| compound | case | theory | remark | isotropic ⁶⁹Ga hyperfine coupling a [MHz] | axial ⁶⁹Ga hyperfine coupling b (A∥ = a + 2b) [MHz] |
|---|---|---|---|---|---|
| hexagonal GaN | complex of substitutional manganese on the gallium site and substitutional phosphorus on the nitrogen site, charge +2, spin 1, about C3v symmetry, nucleus: Ga with 4 N at 1.92 to 2.04 Å, 3.25 Å from the atom with the most spin, mean of 6 alike | r2SCAN on HSE06 geometries | the isotropic part lacks core polarization; in a test radical the isotropic part was over 25% off the all-electron value | 25.1 | 1.25 |